Computed values

SrCrMn2F8 (space group Cmmm), (100) surface, 10.5 Å film
functional: r2SCAN+rVV10
remark: not the ground state
electron affinity: 3.06 eV

Pb2SeTe (space group P2/m), (110) surface, 3.8 Å film
functional: HSE06
electron affinity: 3.61 eV

Sb3AsS6 (space group P21/m), sheet, 2 layers
functional: LDA
electron affinity: 4.90 eV

CuAlSeTe (space group Cc), (010) surface, 4.1 Å film
functional: r²SCAN
electron affinity: 3.26 eV

SiTe (space group Cmc21), sheet, 1 layer
functional: r2SCAN+D3(BJ)
electron affinity: 3.85 eV

trigonal Mg2SeI2 (space group P-3m1), ultrathin sheet, 1 layer thick
functional: optB86b-vdW
electron affinity: 3.62 eV

Fr2Se, (110) slab, thickness of about 15 Å, with substitution of the outermost Fr by K
functional: TM
electron affinity: 2.45 eV

LiCl, (110) slab, thickness of about 12 Å, with substitution of the outermost Li by Cu
functional: r²SCAN
electron affinity: 3.61 eV

monoclinic ordered PbS0.2Se0.4Te0.4 (010) (space group C2/m), d_slab = 4.4 Å
functional: optPBE-vdW
electron affinity: 3.56 eV

cubic ZrRhAs (110) (space group F-43m), d_slab = 10.7 Å
functional: HLE17
electron affinity: 4.27 eV

orthorhombic WTiO4 (010) (space group P21212), d_slab = 9.9 Å
functional: r²SCAN
electron affinity: 4.61 eV

zircon-type ScAsO4 (110), d_slab = 9.5 Å
functional: PBEsol
electron affinity: 4.63 eV

tetragonal Mg2AgAlSe4 (100) (space group I-42m), d_slab = 5.9 Å
functional: HSEsol
electron affinity: 4.24 eV

cubic Cs2AgGaCl6 (110) (space group Fm-3m), d_slab = 7.2 Å
functional: PBEsol
electron affinity: 4.50 eV

ZnGeO3 ilmenite (10-11), d_slab = 4.1 Å
functional: LDA
electron affinity: 4.15 eV

monoclinic InAlTe3 (100) (space group P21/c), d_slab = 12.4 Å
functional: mBEEF
electron affinity: 4.63 eV